{"compound": "Al3Cu3Ir2(11-20)", "space_group": "P3m1", "system": "slab thickness = 6.2 Å", "method": "r²SCAN", "surface energy [J/m²]": 1.69}
{"compound": "Al4P3As", "space_group": "Amm2", "system": "neutral point defect P_{Al} (site 1 of 5), 32-atom simulation cell", "method": "DD-PBE0", "calculated largest gap near E_F [eV]": 0.793, "calculated energy gap between occupied and unoccupied states [eV]": 0.280}
{"compound": "Bi2Sn2Ca(0 0 1)", "space_group": "Cmcm", "system": "slab thickness = 6.9 Å", "method": "SG4", "N(E) within ~0.2 eV of E_F [states/eV per atom]": 0.633}
{"compound": "InPd", "space_group": "Pm-3m", "system": "point defect Ga_{Pd}, substitution level 1/16", "method": "PET-OMat-S (machine-learned potential)", "substitutional energy [eV]": 1.45}
{"compound": "BiTeO3I", "space_group": "P21/c", "method": "HSE06+D3(BJ)", "remark": "doubtful: it includes the strain energy of another functional's geometry", "formation energy per atom [eV per atom]": -1.11}
{"compound": "IrCoY7Te2", "space_group": "Cm", "method": "PBEsol+DMFT", "calculated band gap [eV]": 0.00}
{"compound": "RbSnCl3", "space_group": "P21/m", "system": "(100) surface, 10.9 Å film", "method": "PET-OMAD-S (machine-learned potential)", "surface energy [J/m²]": 0.12}
{"compound": "Pb2CaTe3", "space_group": "Immm", "method": "r²SCAN", "electron effective mass m* [m0]": 0.17}
{"compound": "IrKF6(11-20)", "space_group": "R-3m", "system": "slab thickness = 3.8 Å", "method": "r²SCAN+SOC", "magnetic moment per atom [Bohr magnetons per atom]": 0.20}
{"compound": "Zn5NbZr4", "space_group": "P4/mmm", "system": "neutral point defect V_{Zn} (site 2 of 3), 40-site supercell, all Δμ = 0 relative to the elemental phases", "method": "GGA-PBEsol", "ΔE_f [eV]": 1.72}
{"compound": "Al3InAs3Sb(11-20)", "space_group": "P3m1", "system": "slab thickness = 6.2 Å", "method": "LDA", "remark": "doubtful: it includes the strain energy of another functional's geometry", "surface energy [J/m²]": 0.73}
{"compound": "CuNi2(0 0 1)", "space_group": "C2/c", "system": "slab thickness = 4.0 Å", "method": "r²SCAN", "N(E) within ~0.2 eV of E_F [states/eV per atom]": 0.892, "near-E_F spin polarization [%]": -63.69, "largest local spin magnetic moment μ_spin [Bohr magnetons]": 0.813}
{"compound": "BaPbCl4", "space_group": "P4/mmm", "method": "PET-OMat-S (machine-learned potential)", "remark": "without LO-TO splitting", "highest optical phonon frequency at Γ [cm⁻¹]": 192}
{"compound": "Y2MnSi2", "space_group": "C2/m", "system": "neutral Si vacancy (next to 3 Mn, 1 Si and 5 Y), 30-atom cell, from the pure elements", "method": "GGA-PBEsol", "ΔE_f [eV]": 3.67}
{"compound": "Zr6B2CS3", "space_group": "C2/m", "system": "(100) surface, 15.0 Å film", "method": "r²SCAN", "work function Φ [eV]": 3.57}
{"compound": "In3RhCa2", "space_group": "R-3m", "system": "neutral point defect Ca_{Rh}, 24-site supercell, all Δμ = 0 relative to the elemental phases", "method": "GGA-PBEsol", "remark": "doubtful: the cell, or its vacuum, may be too small for this result", "ΔE_f [eV]": 0.69}